Formula	Symmetry	Functional	Result
ordered Sn0.5Ge0.25Si0.25	No. 160	PET-MAD-S 1.6 (machine-learned potential)	elastic stiffness constant C44 23.93 GPa; Hill-averaged Poisson ratio 0.285; HV (empirical estimate) 4.078 GPa
ordered Sn0.1875Ge0.5625Si0.25	No. 156	PET-OMAD-S (machine-learned potential)	elastic stiffness constant C44 28.24 GPa
Lu3AlO6	R-3	SevenNet-l3i5 (machine-learned potential)	elastic stiffness constant C44 70.81 GPa; Hill-averaged Poisson ratio 0.302; speed of sound (longitudinal, polycrystalline) 5.551 km s⁻¹; transverse acoustic velocity vT in polycrystalline form 2.956 km s⁻¹; Debye temperature from elastic wave velocities 423.9 K
Ge2SnN4	No. 160	PET-OMat-S (machine-learned potential)	elastic stiffness constant C44 109.0 GPa; highest zone-center phonon frequency of the computed cell 808.1 cm^-1; Hill-averaged Poisson ratio 0.233; HV (empirical estimate) 18.18 GPa; speed of sound (longitudinal, polycrystalline) 7.212 km s⁻¹; transverse acoustic velocity vT in polycrystalline form 4.253 km s⁻¹
Zr6CoInSb	No. 189	MACE-MPA-0 (machine-learned potential)	elastic stiffness constant C44 62.85 GPa; highest zone-center phonon frequency of the computed cell 211.7 cm^-1
InGa2As2Sb	No. 156	PET-OMAD-S (machine-learned potential)	elastic stiffness constant C44 24.93 GPa
Cu2InAlO4	P-3m1	MACE-MPA-0 (machine-learned potential)	elastic stiffness constant C44 23.85 GPa
MoGeSi	No. 107	PET-OMAD-S (machine-learned potential)	elastic stiffness constant C44 142.5 GPa
Cd2AsI	No. 156	PET-OMAD-S+D3(BJ) (machine-learned potential)	elastic stiffness constant C44 2.59 GPa; Hill-averaged Poisson ratio 0.377
ordered Ge1.5Si1.5N4	No. 159	PET-OMat-S (machine-learned potential)	elastic stiffness constant C44 107.5 GPa
Co2PtPdSi2	P-4m2	SevenNet-l3i5 (machine-learned potential)	elastic stiffness constant C44 44.66 GPa; Hill-averaged Poisson ratio 0.361
ScGaO3	R3c	DFT-r2SCAN	elastic stiffness constant C44 79.39 GPa; Hill-averaged Poisson ratio 0.312; speed of sound (longitudinal, polycrystalline) 7.743 km s⁻¹; transverse acoustic velocity vT in polycrystalline form 4.050 km s⁻¹; Debye temperature from elastic wave velocities 614.0 K